(CH₃)₃CNH₂ on chd-precovered Ru(0001) (1.9 chd/nm²), 1.59 nm² cell, chd: 1,3-cyclohexadiene / r2SCAN+rVV10//rev-vdW-DF2 (remark: the same calculation in rev-vdW-DF2 missed its lab check on clean surfaces) / adsorption energy ΔE_ads (exothermic negative): -1.23 eV
Si(OEt)4 adsorbed on bare GaN(10-10), intact molecule, surface coverage 0.55 nm^-2 / RPBE-D3//r2SCAN+rVV10 (remark: not checked against measurements; partly dissociated, with a bond stretched by over 18%) / adsorbate binding energy Eb (more negative = stronger binding): -3.02 eV
adsorbed SiH₃CH₃ on Si-terminated NbSi₂(101̄2) carrying 5.2 pre-adsorbed I per nm², 1.53 nm² of surface per periodic cell / RPBE//rev-vdW-DF2 (remark: the same calculation in rev-vdW-DF2 missed its lab check on clean surfaces; the surface itself rearranges; an adsorbed state may be short-lived) / adsorption energy ΔE_ads (exothermic negative): 0.25 eV
Al(CH₃)₂Cl adsorbed on the mixed aluminum/rhodium-terminated (110) face of RhAl already carrying 15.8 aluminum adatoms per square nanometer, 1.01 nm² of surface per periodic cell / RPBE//rev-vdW-DF2 (remark: the same calculation in rev-vdW-DF2 missed its lab check on clean surfaces) / adsorption energy ΔE_ads (exothermic negative): -0.48 eV / change in adsorption energy relative to the clean surface (positive = weaker binding): 0.07 eV
SiMe3Cl adsorbed on Si(100)-(2×1), with one Br on each dimer atom, coverage 0.85 per nm², intact / RPBE-D3//r2SCAN+rVV10 (remark: not checked against measurements) / adsorbate binding energy Eb (more negative = stronger binding): -0.34 eV
SiH₄/Rh(111) precovered with hfac at a density of 1.3 nm⁻², 1.57 nm² cell, hfac: hexafluoroacetylacetonate / optB88-vdW//rev-vdW-DF2 (remark: the same calculation in rev-vdW-DF2 missed its lab check on clean surfaces; an adsorbed state may be short-lived; only a state on top of the layer, and a chemisorbed one may have been missed; it may split as it lands) / adsorption energy ΔE_ads (exothermic negative): -0.22 eV
ZrCl₄ adsorbed on a bare InAs(110) slab, intact molecule, surface coverage 0.64 nm^-2 / ωB97M-V//r2SCAN+rVV10 (remark: the same calculation in r2SCAN+rVV10 missed its lab check) / adsorbate binding energy Eb (more negative = stronger binding): -1.39 eV
Al(CH₃)₃ adsorbed on (110)-oriented, Al/Ir-terminated IrAl after prior adsorption of 7.8 CH₃ per nm², 1.02 nm² of surface per periodic cell / rev-vdW-DF2 (remark: this method missed its lab check on clean surfaces; an adsorbed state may be short-lived) / adsorption energy ΔE_ads (exothermic negative): -0.49 eV
Al(N(CH3)2)3 adsorbed on Al/Cu-terminated θ-CuAl2(101) / RPBE//rev-vdW-DF2 (remark: the same calculation in rev-vdW-DF2 missed its lab check) / adsorption energy ΔE_ads (exothermic negative): -0.72 eV / formation energy ΔEf with respect to solid aluminum and gaseous CH₄, NH₃ and H₂: 5.74 eV
RuO4 adsorbed on hydroxylated monoclinic HfO2(001), with 7.6 bridging OH per nm², coverage 0.95 per nm², intact / RPA@PBEsol//r2SCAN+rVV10 (remark: not checked against measurements) / adsorbate binding energy Eb (more negative = stronger binding): -0.48 eV
OH on β-Si₃N₄(101̄0) with surface coverages of 4.5 NH₂/nm² and 4.5 NH/nm², intact molecule, surface coverage 0.76 nm^-2 / RPBE-D3//r2SCAN+rVV10 (remark: not checked against measurements; at best metastable, as a reacted form is lower in r2SCAN+rVV10; a bond of the surface opens) / adsorbate binding energy Eb (more negative = stronger binding): -1.26 eV
O3 adsorbed on bare tetragonal SrTiO3(001), SrO-ended, coverage 0.83 per nm², intact / HSE06-D3//r2SCAN+rVV10 (remark: the real surface's reconstruction is left out; at best metastable, as a reacted form is lower in r2SCAN+rVV10) / adsorbate binding energy Eb (more negative = stronger binding): -1.37 eV
atomic I adsorbed on Co/Si-terminated CoSi(100) precovered with 3.2 Me-amd per nm², 1.56 nm² cell, Me-amd: N,N'-dimethylacetamidinate / rev-vdW-DF2 (remark: this method missed its lab check on clean surfaces; the layer has a lower arrangement that the search missed) / adsorption energy ΔE_ads (exothermic negative): -2.61 eV
GaEt3 adsorbed on fluorinated bixbyite Y2O3(111), with 3.1 bridging F per nm², intact molecule, surface coverage 0.52 nm^-2 / HSE06-D3//r2SCAN+rVV10 (remark: not checked against measurements) / adsorbate binding energy Eb (more negative = stronger binding): -2.14 eV
Al(N(CH3)2)2(EtCp) adsorbed on Al-terminated Ni2Al3(10-11) / r2SCAN+rVV10//rev-vdW-DF2 (remark: the same calculation in rev-vdW-DF2 missed its lab check; an adsorbate's ring lies on the surface, and has nearly left its metal) / adsorption energy ΔE_ads (exothermic negative): -3.56 eV / formation energy ΔEf with respect to solid aluminum and gaseous CH₄, NH₃ and H₂: 8.14 eV
ZrCp(NMe2)3 adsorbed on W(110), with half a layer of O in threefold hollows (2×1), intact molecule, surface coverage 0.88 nm^-2 / r2SCAN+rVV10 (remark: not checked against measurements; at best metastable, as a reacted form is lower in r2SCAN+rVV10) / adsorbate binding energy Eb (more negative = stronger binding): -1.96 eV
IrO2 adsorbed on Ir(100) / rev-vdW-DF2 (remark: this method missed its lab check) / adsorption energy ΔE_ads (exothermic negative): -4.99 eV / reaction energy of formation from solid iridium, gaseous H₂O and gaseous H₂: 1.30 eV
SiH2Cl2 adsorbed on Ru/Si-terminated CsCl-type RuSi(110) precovered with 2.1 tmm per nm², 0.97 nm² cell, tmm: trimethylenemethane / r2SCAN+rVV10//rev-vdW-DF2 (remark: the same calculation in rev-vdW-DF2 missed its lab check on clean surfaces; the surface itself rearranges; the layer rearranges into a higher form than its reference, and a lower one may exist; an adsorbed state may be short-lived; it may split as it lands) / adsorption energy ΔE_ads (exothermic negative): -1.43 eV / change in adsorption energy relative to the clean surface (positive = weaker binding): 0.47 eV
Si(OEt)4 adsorbed on bare In0.5Ga0.5As(110), intact molecule, surface coverage 0.51 nm^-2 / rev-vdW-DF2//r2SCAN+rVV10 (remark: the same calculation in r2SCAN+rVV10 missed its lab check; the alloy is an ordered stand-in) / adsorbate binding energy Eb (more negative = stronger binding): -1.09 eV
W(NtBu)2(NMe2)2 adsorbed on fluorinated rutile TiO2(110), with 5.2 terminal F and 5.2 bridging F per nm², coverage 0.65 per nm², intact / rev-vdW-DF2//r2SCAN+rVV10 (remark: not checked against measurements; its spin isn't that in which it was relaxed; the gap nearly closes, so it's sensitive to the cell and method; depends on the slab's thickness; the surface is metastable, as it has a lower form) / adsorbate binding energy Eb (more negative = stronger binding): -1.14 eV
GaMe3 adsorbed on fluorinated α-Al2O3(0001), with 5.1 terminal F and 5.1 bridging F per nm², intact molecule, surface coverage 0.73 nm^-2 / ωB97M-V//r2SCAN+rVV10 (remark: not checked against measurements; partly dissociated, with a bond stretched by over 18%; at best metastable, as a reacted form is lower in r2SCAN+rVV10; a bond of the surface opens) / adsorbate binding energy Eb (more negative = stronger binding): -0.99 eV
AlH3 adsorbed on Al/Ru-terminated RuAl(110) / r2SCAN+rVV10//rev-vdW-DF2 (remark: the same calculation in rev-vdW-DF2 missed its lab check; the slab's lower magnetic state isn't used) / adsorption energy ΔE_ads (exothermic negative): -4.38 eV / formation energy using bulk aluminum and the gas-phase H₂ molecule as references: -2.83 eV
W(CH₃)₆ adsorbate on tetragonal WSi₂(112) (Si termination) precovered with CH₃ at 4.8 nm⁻², 1.24 nm² of surface per periodic cell / rev-vdW-DF2 (remark: this method missed its lab check on clean surfaces) / adsorption energy ΔE_ads (exothermic negative): -0.35 eV / change in adsorption energy relative to the clean surface (positive = weaker binding): 0.24 eV
Ni(PF₃)₄ adsorbed on (111)-oriented, Ni/Si-terminated NiSi after prior adsorption of 2.6 N(CH₃)₂ per nm², 1.54 nm² of surface per periodic cell / RPBE//rev-vdW-DF2 (remark: the same calculation in rev-vdW-DF2 missed its lab check on clean surfaces) / adsorption energy ΔE_ads (exothermic negative): 0.40 eV / change in adsorption energy relative to the clean surface (positive = weaker binding): 0.15 eV